Relaxed structures from a DFT study of Mg on Cd's site at the I2 stacking fault on (0001) in CdSe (P63mc)

They can include metastable forms, forms that only their symmetry keeps from distorting, and reference structures, such as a clean host or a free molecule. Many lattices were held, and may come from another functional. Learned potentials proposed many of the starting structures, and made any amorphous part.

A periodic cell with the fault and a point defect at one site (95 Cd, 1 Mg and 96 Se atoms), relaxed in r2SCAN:
192
Lattice="13.0401 -7.5287 0 0 15.0574 0 -2.1733 -1.2548 28.355" pbc="T T T"
Cd 6.521 -3.764 0.001
Cd 10.867 -3.764 0.001
Cd 0.001 0 0
Cd 4.347 0 0
Cd 8.694 0.001 0
Cd 2.174 3.765 0
Cd 6.521 3.765 0.001
Cd 10.868 3.764 0.001
Cd 0 7.529 0.001
Cd 4.348 7.529 0
Cd 8.694 7.53 0.001
Cd 2.174 11.294 0.001
Se 6.52 -3.765 2.666
Se 10.866 -3.764 2.666
Se 0.001 0 2.664
Se 4.346 0 2.665
Se 8.693 0 2.665
Se 2.173 3.764 2.664
Se 6.52 3.764 2.665
Se 10.867 3.764 2.666
Se 0 7.529 2.666
Se 4.347 7.528 2.665
Se 8.694 7.529 2.666
Se 2.173 11.292 2.666
Cd 10.868 -6.274 3.548
Cd 4.347 -2.51 3.547
Cd 8.693 -2.509 3.549
Cd 2.173 1.255 3.548
Cd 6.52 1.255 3.547
Cd 10.866 1.254 3.548
Cd 0 5.019 3.547
Cd 4.346 5.019 3.547
Cd 8.693 5.019 3.548
Cd 2.174 8.783 3.549
Cd 6.519 8.783 3.548
Cd 0 12.549 3.548
Se 10.869 -6.275 6.213
Se 4.346 -2.51 6.212
Se 8.692 -2.507 6.214
Se 2.174 1.255 6.212
Se 6.518 1.255 6.211
Se 10.863 1.253 6.214
Se 0 5.018 6.212
Se 4.346 5.017 6.211
Se 8.692 5.018 6.213
Se 2.175 8.78 6.214
Se 6.517 8.78 6.214
Se 0 12.551 6.213
Cd 6.519 -3.766 7.093
Cd 10.865 -3.764 7.092
Cd 0.003 0.002 7.101
Cd 4.346 0 7.096
Cd 8.688 0.002 7.101
Cd 2.173 3.764 7.096
Cd 6.518 3.763 7.098
Cd 10.867 3.764 7.092
Cd -0.002 7.528 7.093
Cd 4.346 7.523 7.101
Cd 8.694 7.528 7.092
Cd 2.173 11.292 7.092
Se 6.519 -3.769 9.757
Se 10.863 -3.762 9.756
Se 0.01 0.006 9.768
Se 4.346 0 9.76
Se 8.682 0.006 9.768
Se 2.172 3.764 9.76
Se 6.519 3.764 9.761
Se 10.87 3.767 9.756
Se -0.004 7.53 9.757
Se 4.347 7.515 9.768
Se 8.697 7.53 9.756
Se 2.174 11.289 9.756
Cd 10.869 -6.271 10.636
Cd 4.347 -2.511 10.632
Cd 8.69 -2.508 10.635
Cd 10.863 1.257 10.635
Cd -0.002 5.02 10.633
Cd 8.694 5.019 10.632
Cd 2.173 8.779 10.635
Cd 6.52 8.778 10.635
Cd 0.004 12.549 10.635
Cd 2.18 1.259 10.657
Cd 6.511 1.259 10.658
Cd 4.345 5.009 10.659
Se 10.879 -6.269 13.298
Se 4.347 -2.511 13.295
Se 8.683 -2.503 13.298
Se 2.239 1.291 13.324
Se 6.456 1.291 13.325
Se 10.857 1.26 13.298
Se 4.346 4.945 13.325
Se -0.001 5.019 13.295
Se 8.694 5.019 13.295
Se 2.174 8.771 13.298
Se 6.521 8.771 13.299
Se 0.01 12.555 13.298
Cd 8.695 -5.019 14.172
Cd 10.864 -1.254 14.173
Cd 2.182 -1.236 14.172
Cd 6.511 -1.236 14.173
Cd 0.024 2.505 14.171
Mg 4.348 2.509 14.178
Cd 8.673 2.506 14.173
Cd 2.186 6.257 14.172
Cd 6.507 6.257 14.171
Cd 10.868 6.275 14.172
Cd 0.001 10.039 14.172
Cd 4.347 10.035 14.173
Se 8.693 -5.019 16.835
Se 2.174 -1.252 16.835
Se 6.518 -1.252 16.836
Se 10.868 -1.255 16.835
Se 0.002 2.508 16.835
Se 4.348 2.511 16.761
Se 8.69 2.508 16.836
Se 2.175 6.271 16.836
Se 6.518 6.272 16.835
Se 10.865 6.273 16.835
Se 0 10.039 16.835
Se 4.347 10.039 16.835
Cd 6.52 -3.762 17.717
Cd 10.868 -3.765 17.717
Cd -0.001 -0.001 17.717
Cd 4.346 0.02 17.705
Cd 8.694 -0.001 17.718
Cd 2.188 3.754 17.705
Cd 6.506 3.757 17.707
Cd 10.865 3.763 17.717
Cd 0.002 7.528 17.717
Cd 4.346 7.53 17.718
Cd 8.691 7.527 17.717
Cd 2.173 11.296 17.717
Se 6.521 -3.763 20.382
Se 10.868 -3.765 20.381
Se -0.001 0 20.381
Se 4.346 0.005 20.37
Se 8.694 0 20.382
Se 2.178 3.762 20.37
Se 6.515 3.762 20.371
Se 10.866 3.764 20.381
Se 0.001 7.529 20.381
Se 4.347 7.529 20.382
Se 8.693 7.529 20.381
Se 2.174 11.294 20.381
Cd 8.694 -5.019 21.263
Cd 2.176 -1.252 21.259
Cd 6.518 -1.252 21.259
Cd 10.868 -1.255 21.262
Cd 0.004 2.51 21.259
Cd 4.346 2.509 21.265
Cd 8.69 2.511 21.259
Cd 2.174 6.27 21.259
Cd 6.519 6.271 21.259
Cd 10.866 6.274 21.262
Cd 0 10.039 21.263
Cd 4.347 10.039 21.263
Se 8.694 -5.019 23.927
Se 2.175 -1.254 23.924
Se 6.519 -1.254 23.924
Se 10.867 -1.254 23.927
Se 0.001 2.511 23.924
Se 4.348 2.51 23.928
Se 8.693 2.511 23.924
Se 2.174 6.273 23.924
Se 6.521 6.273 23.924
Se 10.868 6.275 23.927
Se 0 10.038 23.928
Se 4.347 10.039 23.927
Cd 6.52 -3.763 24.809
Cd 10.868 -3.764 24.808
Cd 0.002 0.001 24.807
Cd 4.347 0 24.809
Cd 8.693 0.001 24.806
Cd 2.174 3.765 24.809
Cd 6.521 3.765 24.81
Cd 10.866 3.765 24.808
Cd 0.001 7.528 24.809
Cd 4.347 7.528 24.807
Cd 8.693 7.529 24.808
Cd 2.174 11.294 24.808
Se 6.521 -3.764 27.473
Se 10.867 -3.764 27.473
Se 0.001 0 27.471
Se 4.347 0.001 27.473
Se 8.694 0.001 27.471
Se 2.174 3.765 27.473
Se 6.521 3.765 27.474
Se 10.867 3.765 27.473
Se 0.001 7.529 27.473
Se 4.347 7.529 27.472
Se 8.694 7.529 27.473
Se 2.174 11.293 27.473

A periodic cell with the fault and a point defect at one site (95 Cd, 1 Mg and 96 Se atoms), relaxed in r2SCAN:
192
Lattice="13.0401 -7.5287 0 0 15.0574 0 -2.1733 -1.2548 28.355" pbc="T T T"
Cd 6.521 -3.764 0.004
Cd 10.869 -3.765 0.005
Cd 0.001 0 0
Cd 4.348 0 0.001
Cd 8.695 0 0.004
Cd 2.175 3.764 0
Cd 6.521 3.764 0.006
Cd 10.869 3.764 0.004
Cd 0.001 7.528 0.004
Cd 4.348 7.528 0.004
Cd 8.695 7.529 0.004
Cd 2.175 11.294 0.005
Se 6.52 -3.764 2.669
Se 10.87 -3.765 2.67
Se 0.002 0 2.663
Se 4.348 0 2.665
Se 8.693 0.001 2.669
Se 2.175 3.764 2.664
Se 6.52 3.763 2.671
Se 10.87 3.765 2.669
Se 0.001 7.527 2.669
Se 4.348 7.526 2.669
Se 8.696 7.53 2.669
Se 2.175 11.295 2.67
Cd 8.695 -2.51 3.549
Cd 2.175 1.255 3.545
Cd 10.868 1.254 3.55
Cd 8.695 5.019 3.548
Cd 2.175 8.783 3.549
Cd 6.521 8.783 3.549
Cd 10.871 -6.276 3.553
Cd 4.348 -2.507 3.553
Cd 6.519 1.253 3.553
Cd 0.004 5.017 3.553
Cd 4.346 5.017 3.554
Cd 0.002 12.551 3.553
Se 10.874 -6.279 6.219
Se 4.349 -2.502 6.219
Se 8.696 -2.511 6.213
Se 2.174 1.254 6.206
Se 6.514 1.25 6.219
Se 10.867 1.254 6.215
Se 0.008 5.015 6.219
Se 4.341 5.015 6.219
Se 8.693 5.017 6.213
Se 2.174 8.785 6.213
Se 6.52 8.783 6.214
Se 0.001 12.556 6.219
Cd 6.521 -3.764 7.095
Cd 10.87 -3.766 7.093
Cd 0.008 0.004 7.115
Cd 4.34 0.004 7.114
Cd 8.692 -0.001 7.094
Cd 2.174 3.755 7.115
Cd 6.519 3.763 7.094
Cd 10.868 3.765 7.093
Cd 0.002 7.527 7.094
Cd 4.346 7.527 7.094
Cd 8.695 7.528 7.093
Cd 2.175 11.296 7.093
Se 6.512 -3.758 9.759
Se 10.867 -3.765 9.756
Se 0.062 0.036 9.782
Se 4.286 0.036 9.781
Se 8.684 0.004 9.758
Se 2.174 3.693 9.781
Se 6.52 3.764 9.757
Se 10.876 3.772 9.757
Se 0.002 7.517 9.758
Se 4.346 7.518 9.758
Se 8.704 7.533 9.757
Se 2.174 11.294 9.756
Cd 10.887 -6.278 10.628
Cd 4.34 -2.489 10.63
Cd 8.693 -2.509 10.631
Mg 2.174 1.255 10.624
Cd 6.501 1.251 10.63
Cd 10.868 1.255 10.629
Cd 0.014 5.003 10.63
Cd 4.333 5.004 10.629
Cd 8.695 5.02 10.631
Cd 2.174 8.782 10.631
Cd 6.521 8.783 10.629
Cd 0.007 12.568 10.629
Se 2.172 1.255 13.209
Se 10.869 -6.276 13.292
Se 4.347 -2.506 13.293
Se 8.695 -2.511 13.294
Se 6.516 1.254 13.293
Se 10.867 1.255 13.292
Se 0.003 5.017 13.293
Se 4.343 5.018 13.293
Se 8.691 5.018 13.294
Se 2.173 8.786 13.294
Se 6.52 8.783 13.292
Se 0 12.552 13.292
Cd 8.696 -5.021 14.172
Cd 6.522 -1.255 14.173
Cd 10.869 -1.256 14.171
Cd 2.173 -1.235 14.156
Cd 0.017 2.499 14.155
Cd 4.328 2.5 14.156
Cd 8.692 2.507 14.171
Cd 2.173 6.277 14.173
Cd 6.517 6.273 14.171
Cd 10.864 6.273 14.173
Cd -0.001 10.043 14.171
Cd 4.348 10.041 14.171
Se 8.694 -5.021 16.835
Se 6.52 -1.256 16.836
Se 10.868 -1.255 16.834
Se 2.172 -1.248 16.82
Se 0.005 2.506 16.82
Se 4.34 2.506 16.82
Se 8.691 2.507 16.834
Se 2.172 6.275 16.836
Se 6.517 6.274 16.835
Se 10.865 6.273 16.836
Se -0.002 10.041 16.834
Se 4.347 10.04 16.834
Cd 6.521 -3.765 17.719
Cd 10.872 -3.768 17.711
Cd 0 0.001 17.715
Cd 4.345 0 17.715
Cd 8.694 -0.002 17.719
Cd 2.172 3.764 17.715
Cd 6.514 3.761 17.71
Cd 10.863 3.764 17.719
Cd 0 7.531 17.719
Cd 4.345 7.531 17.719
Cd 8.691 7.527 17.719
Cd 2.173 11.3 17.71
Se 6.521 -3.764 20.383
Se 10.869 -3.766 20.377
Se 0 0 20.38
Se 4.347 0 20.379
Se 8.694 -0.001 20.384
Se 2.173 3.764 20.38
Se 6.518 3.763 20.376
Se 10.866 3.764 20.383
Se 0 7.53 20.383
Se 4.346 7.53 20.384
Se 8.692 7.528 20.383
Se 2.173 11.296 20.376
Cd 8.695 -5.019 21.263
Cd 2.174 -1.254 21.263
Cd 6.52 -1.255 21.264
Cd 10.868 -1.257 21.263
Cd 0.001 2.509 21.264
Cd 4.346 2.509 21.263
Cd 8.691 2.51 21.263
Cd 2.173 6.274 21.264
Cd 6.519 6.272 21.264
Cd 10.867 6.274 21.263
Cd 0.001 10.04 21.263
Cd 4.346 10.04 21.263
Se 8.694 -5.019 23.928
Se 2.174 -1.255 23.928
Se 6.52 -1.255 23.929
Se 10.868 -1.255 23.928
Se 0 2.509 23.928
Se 4.348 2.51 23.927
Se 8.693 2.509 23.928
Se 2.173 6.274 23.929
Se 6.52 6.273 23.928
Se 10.867 6.274 23.927
Se 0.001 10.038 23.928
Se 4.347 10.039 23.928
Cd 6.521 -3.765 24.812
Cd 10.867 -3.764 24.81
Cd 0.001 0 24.81
Cd 4.347 0 24.81
Cd 8.694 -0.001 24.81
Cd 2.174 3.764 24.81
Cd 6.52 3.764 24.813
Cd 10.867 3.764 24.809
Cd 0 7.529 24.812
Cd 4.347 7.529 24.81
Cd 8.694 7.528 24.809
Cd 2.174 11.293 24.81
Se 6.522 -3.765 27.477
Se 10.867 -3.764 27.475
Se 0.001 0 27.474
Se 4.349 0.001 27.475
Se 8.695 0 27.476
Se 2.176 3.764 27.475
Se 6.521 3.764 27.478
Se 10.868 3.763 27.474
Se 0.001 7.529 27.477
Se 4.348 7.529 27.476
Se 8.694 7.529 27.474
Se 2.175 11.292 27.475

A periodic cell with the fault and a point defect at one site (95 Cd, 1 Mg and 96 Se atoms), relaxed in r2SCAN:
192
Lattice="13.0401 -7.5287 0 0 15.0574 0 -2.1733 -1.2548 28.355" pbc="T T T"
Cd 6.521 -3.763 -0.003
Cd 0.001 0 0
Cd 4.349 0 0
Cd 8.694 0.001 -0.002
Cd 2.175 3.765 0
Cd 10.869 3.765 -0.002
Cd 0.002 7.528 -0.003
Cd 4.348 7.528 -0.002
Cd 8.696 7.53 -0.002
Se 6.52 -3.764 2.662
Se 10.867 -3.764 2.661
Se 0.001 0 2.664
Se 4.347 0.001 2.664
Se 8.694 0.001 2.663
Se 2.174 3.765 2.664
Se 6.521 3.765 2.661
Se 10.868 3.765 2.662
Se 0.001 7.528 2.662
Se 4.347 7.529 2.663
Se 8.694 7.529 2.662
Se 2.174 11.293 2.662
Cd 10.867 -6.273 3.545
Cd 4.347 -2.51 3.545
Cd 8.694 -2.509 3.545
Cd 2.174 1.255 3.547
Cd 6.521 1.256 3.545
Cd 10.868 1.255 3.545
Cd 0 5.019 3.545
Cd 4.348 5.019 3.546
Cd 8.694 5.02 3.545
Cd 2.174 8.784 3.545
Cd 6.521 8.784 3.545
Cd 0.001 12.548 3.545
Se 10.866 -6.274 6.21
Se 4.345 -2.509 6.21
Se 8.692 -2.511 6.21
Se 2.173 1.255 6.212
Se 6.519 1.256 6.21
Se 10.868 1.254 6.21
Se -0.001 5.018 6.21
Se 4.347 5.018 6.21
Se 8.694 5.02 6.21
Se 2.172 8.783 6.21
Se 6.52 8.785 6.21
Se 0 12.548 6.21
Cd 6.518 -3.763 7.095
Cd 10.866 -3.765 7.093
Cd -0.001 0 7.094
Cd 4.347 0 7.094
Cd 8.693 0 7.089
Cd 2.173 3.765 7.094
Cd 6.522 3.765 7.095
Cd 10.867 3.764 7.093
Cd 0 7.526 7.095
Cd 4.347 7.529 7.089
Cd 8.693 7.529 7.093
Cd 2.173 11.293 7.093
Se 6.514 -3.761 9.76
Se 10.866 -3.765 9.758
Se 0 0 9.758
Se 4.347 0.002 9.759
Se 8.694 0 9.753
Se 2.174 3.764 9.759
Se 6.526 3.768 9.76
Se 10.868 3.764 9.758
Se 0 7.522 9.76
Se 4.347 7.529 9.753
Se 8.693 7.53 9.758
Se 2.173 11.292 9.758
Cd 10.867 -6.274 10.639
Cd 4.341 -2.506 10.644
Cd 8.691 -2.508 10.634
Cd 2.172 1.255 10.639
Cd 6.522 1.256 10.634
Cd 10.868 1.253 10.634
Cd 0 5.013 10.645
Cd 4.349 5.02 10.634
Cd 8.699 5.022 10.644
Cd 2.173 8.781 10.634
Cd 6.519 8.785 10.634
Cd 0.001 12.549 10.639
Se 10.867 -6.273 13.302
Se 4.336 -2.503 13.31
Se 8.688 -2.507 13.297
Se 10.868 1.25 13.297
Se 2.173 1.254 13.302
Se 6.525 1.259 13.297
Se 0 5.006 13.31
Se 4.352 5.021 13.297
Se 8.706 5.026 13.309
Se 2.174 8.778 13.297
Se 6.517 8.786 13.297
Se 0.001 12.548 13.302
Cd 8.691 -5.017 14.175
Cd 2.165 -1.251 14.204
Cd 6.516 -1.25 14.179
Cd 10.866 -1.26 14.179
Cd 0.001 2.499 14.203
Cd 4.348 2.51 14.174
Cd 8.699 2.512 14.178
Cd 2.174 6.268 14.178
Cd 6.525 6.276 14.178
Cd 10.877 6.28 14.202
Cd 0.001 10.036 14.175
Cd 4.343 10.04 14.179
Se 8.692 -5.019 16.837
Se 10.867 -1.267 16.841
Se 6.508 -1.249 16.841
Se 4.348 2.51 16.836
Se 8.704 2.516 16.841
Se 2.173 6.26 16.841
Se 6.532 6.279 16.841
Se 0 10.036 16.837
Se 4.336 10.043 16.842
Se 2.108 -1.22 16.87
Se -0.002 2.435 16.869
Se 10.931 6.31 16.868
Cd 6.517 -3.764 17.718
Cd 10.878 -3.782 17.717
Mg 0 -0.001 17.729
Cd 4.324 -0.002 17.717
Cd 8.692 -0.001 17.718
Cd 2.16 3.745 17.717
Cd 6.522 3.765 17.718
Cd 10.875 3.783 17.716
Cd 0 7.525 17.718
Cd 4.347 7.527 17.718
Cd 8.715 7.526 17.717
Cd 2.164 11.311 17.718
Se 0.001 -0.001 20.312
Se 6.521 -3.765 20.382
Se 10.87 -3.767 20.382
Se 4.345 -0.001 20.382
Se 8.693 0 20.383
Se 2.172 3.761 20.382
Se 6.521 3.764 20.382
Se 10.868 3.766 20.381
Se 0.001 7.528 20.382
Se 4.347 7.527 20.383
Se 8.697 7.527 20.382
Se 2.173 11.295 20.383
Cd 8.694 -5.02 21.26
Cd 6.519 -1.255 21.263
Cd 10.868 -1.257 21.262
Cd 2.16 -1.247 21.251
Cd 0 2.491 21.251
Cd 4.347 2.509 21.26
Cd 8.695 2.511 21.262
Cd 2.173 6.271 21.262
Cd 6.522 6.274 21.262
Cd 10.882 6.281 21.252
Cd 0 10.038 21.26
Cd 4.347 10.038 21.262
Se 8.694 -5.019 23.924
Se 2.17 -1.252 23.916
Se 6.52 -1.255 23.927
Se 10.868 -1.256 23.926
Se 0.001 2.503 23.916
Se 4.349 2.51 23.924
Se 8.695 2.51 23.926
Se 2.174 6.273 23.927
Se 6.522 6.274 23.927
Se 10.873 6.277 23.916
Se 0.001 10.037 23.925
Se 4.347 10.039 23.926
Cd 6.521 -3.765 24.807
Cd 10.87 -3.767 24.803
Cd 0.002 0 24.812
Cd 4.345 0 24.803
Cd 8.695 0 24.807
Cd 2.173 3.762 24.803
Cd 6.521 3.765 24.808
Cd 10.869 3.767 24.803
Cd 0.001 7.528 24.808
Cd 4.348 7.529 24.807
Cd 8.698 7.528 24.803
Cd 2.173 11.295 24.803
Se 6.522 -3.764 27.472
Se 10.87 -3.765 27.468
Se 0.002 0 27.475
Se 4.347 0 27.468
Se 8.695 0 27.472
Se 2.174 3.764 27.468
Se 6.521 3.765 27.472
Se 10.868 3.766 27.468
Se 0.002 7.53 27.472
Se 4.348 7.529 27.472
Se 8.696 7.528 27.468
Se 2.175 11.295 27.468
Cd 8.696 -5.019 28.351
Cd 4.347 2.509 28.352
Cd 0.002 10.04 28.352

A periodic cell with the fault and a point defect at one site (95 Cd, 1 Mg and 96 Se atoms), relaxed in r2SCAN:
192
Lattice="13.0401 -7.5287 0 0 15.0574 0 -2.1733 -1.2548 28.355" pbc="T T T"
Cd 8.692 0 -0.002
Cd 10.868 3.765 -0.002
Cd 4.347 7.526 -0.003
Cd 8.695 7.529 -0.002
Se 0.005 0.003 2.649
Se 4.34 0.002 2.649
Se 2.172 3.757 2.65
Se 6.518 -3.765 2.661
Se 10.866 -3.765 2.659
Se 8.691 0 2.662
Se 6.519 3.764 2.66
Se 10.867 3.764 2.662
Se -0.001 7.527 2.661
Se 4.346 7.527 2.662
Se 8.693 7.529 2.662
Se 2.172 11.292 2.659
Cd 10.87 -6.275 3.537
Cd 4.344 -2.507 3.536
Cd 8.692 -2.511 3.542
Cd 2.173 1.254 3.548
Cd 6.515 1.254 3.537
Cd 10.866 1.254 3.543
Cd 0.002 5.015 3.538
Cd 4.343 5.015 3.538
Cd 8.692 5.018 3.542
Cd 2.172 8.782 3.542
Cd 6.519 8.783 3.543
Cd 0 12.551 3.537
Se 10.867 -6.275 6.202
Se 4.346 -2.508 6.202
Se 8.693 -2.51 6.206
Se 2.172 1.254 6.21
Se 6.518 1.253 6.202
Se 10.865 1.254 6.207
Se 0 5.018 6.203
Se 4.344 5.018 6.203
Se 8.691 5.018 6.206
Se 2.172 8.783 6.206
Se 6.519 8.783 6.207
Se -0.001 12.549 6.202
Cd 6.518 -3.764 7.087
Cd 10.867 -3.766 7.086
Cd -0.002 -0.001 7.09
Cd 4.346 -0.001 7.09
Cd 8.691 0 7.087
Cd 2.172 3.765 7.09
Cd 6.517 3.763 7.086
Cd 10.866 3.765 7.087
Cd -0.001 7.527 7.088
Cd 4.345 7.527 7.088
Cd 8.693 7.529 7.087
Cd 2.172 11.294 7.085
Se 6.52 -3.764 9.752
Se 10.867 -3.763 9.751
Se 0 0.001 9.754
Se 4.347 0.001 9.754
Se 8.693 0.001 9.752
Se 2.174 3.765 9.754
Se 6.52 3.764 9.751
Se 10.867 3.765 9.751
Se 0 7.529 9.752
Se 4.347 7.529 9.753
Se 8.694 7.529 9.752
Se 2.174 11.293 9.75
Cd 10.866 -6.273 10.631
Cd 4.347 -2.51 10.632
Cd 8.693 -2.509 10.632
Cd 2.174 1.255 10.633
Cd 6.521 1.256 10.633
Cd 10.867 1.256 10.632
Cd 0 5.02 10.632
Cd 4.348 5.02 10.633
Cd 8.693 5.019 10.63
Cd 2.173 8.784 10.632
Cd 6.52 8.784 10.632
Cd 0.001 12.547 10.631
Se 10.868 -6.272 13.295
Se 4.349 -2.509 13.295
Se 8.694 -2.509 13.296
Se 2.175 1.257 13.296
Se 6.522 1.257 13.297
Se 10.869 1.256 13.296
Se 0.002 5.022 13.296
Se 4.349 5.02 13.297
Se 8.694 5.02 13.294
Se 2.174 8.784 13.296
Se 6.522 8.786 13.296
Se 0.002 12.548 13.294
Cd 8.696 -5.018 14.18
Cd 2.176 -1.254 14.175
Cd 6.522 -1.253 14.178
Cd 10.868 -1.254 14.178
Cd 0.002 2.512 14.176
Cd 4.348 2.511 14.18
Cd 8.697 2.511 14.178
Cd 2.176 6.275 14.178
Cd 6.523 6.276 14.178
Cd 10.868 6.275 14.174
Cd 0.002 10.04 14.18
Cd 4.348 10.039 14.178
Se 8.696 -5.019 16.844
Se 2.175 -1.254 16.837
Se 6.52 -1.252 16.842
Se 10.868 -1.256 16.842
Se 0.001 2.511 16.839
Se 4.347 2.51 16.844
Se 8.697 2.511 16.842
Se 2.175 6.273 16.842
Se 6.523 6.276 16.842
Se 10.868 6.275 16.836
Se 0.001 10.041 16.844
Se 4.346 10.04 16.842
Cd 6.522 -3.763 17.724
Cd 10.87 -3.765 17.73
Cd 0.001 0.001 17.72
Cd 4.345 0 17.729
Cd 8.695 0 17.725
Cd 2.173 3.763 17.73
Cd 6.522 3.766 17.724
Cd 10.868 3.769 17.73
Cd 0.002 7.53 17.723
Cd 4.348 7.53 17.726
Cd 8.698 7.528 17.729
Cd 2.174 11.297 17.729
Se 6.523 -3.765 20.388
Se 10.876 -3.768 20.395
Se 0.002 0 20.381
Se 4.342 -0.003 20.395
Se 8.695 0 20.391
Se 2.169 3.761 20.395
Se 6.521 3.765 20.388
Se 10.868 3.773 20.396
Se 0.002 7.531 20.388
Se 4.348 7.529 20.391
Se 8.702 7.525 20.395
Se 2.175 11.302 20.395
Cd 8.697 -5.02 21.268
Cd 6.52 -1.255 21.27
Cd 10.87 -1.255 21.27
Cd 2.168 -1.249 21.292
Cd 0.002 2.501 21.29
Cd 4.347 2.509 21.268
Cd 8.696 2.511 21.27
Cd 2.174 6.273 21.27
Cd 6.524 6.275 21.27
Cd 10.876 6.279 21.293
Cd 0.002 10.041 21.268
Cd 4.347 10.04 21.27
Se 8.692 -5.019 23.931
Se 6.51 -1.25 23.934
Se 10.869 -1.267 23.934
Se 4.349 2.51 23.931
Se 8.703 2.515 23.934
Se 2.173 6.262 23.934
Se 6.531 6.278 23.934
Se 0 10.036 23.931
Se 4.338 10.045 23.934
Se 2.112 -1.219 23.958
Se 0.001 2.437 23.958
Se 10.929 6.309 23.959
Cd 6.518 -3.763 24.81
Cd 10.881 -3.782 24.807
Mg 0.001 -0.001 24.808
Cd 4.326 -0.003 24.807
Cd 8.694 -0.001 24.808
Cd 2.161 3.747 24.808
Cd 6.523 3.765 24.811
Cd 10.875 3.783 24.807
Cd 0 7.525 24.81
Cd 4.347 7.529 24.807
Cd 8.714 7.526 24.808
Cd 2.166 11.312 24.808
Se 0 -0.001 27.394
Se 6.52 -3.765 27.473
Se 10.87 -3.767 27.472
Se 4.344 -0.002 27.472
Se 8.694 -0.001 27.472
Se 2.171 3.761 27.473
Se 6.521 3.764 27.474
Se 10.868 3.766 27.472
Se 0.001 7.527 27.473
Se 4.347 7.528 27.472
Se 8.696 7.527 27.473
Se 2.173 11.295 27.472
Cd 8.694 -5.02 28.35
Cd -2.156 -1.246 28.339
Cd 2.157 -1.246 28.339
Cd 0 2.489 28.34
Cd 4.346 2.508 28.35
Cd 0 10.038 28.35
Cd 4.346 -5.019 28.352
Cd -2.173 6.271 28.352
